At the PBEsol level, a (010)-oriented C1 Hf2 N1 surface in Pmmn (6.8 Å thin film) shows a mean density of states in a window of roughly ±0.2 eV centred on E_F of 0.210 states/eV per atom.
At the LDA (VWN) level, niobium sulfide (NbS2) in P6_3/mmc shows a mean density of states in a window of roughly ±0.2 eV centred on E_F of 0.851 states/eV per atom.
According to LDA, the (010) face of titanium niobium oxide (TiNbO4) in Cmmm (10.0 Å thin film) has a mean density of states in a window of roughly ±0.2 eV centred on E_F of 0.584 states/eV per atom.
At the PBE level, a (110) film of FePt (about 8 Å thick) shows a mean density of states in a window of roughly ±0.2 eV centred on E_F of 1.088 states/eV per atom, a spin polarisation of the electronic states near the Fermi level of -51.51 % and a maximum site-projected spin moment of 3.035 Bohr magnetons.